Simulation summary

r²SCAN predicts that Zr4GeN2 (Cmcm) has a net moment of 0.00 μB per atom.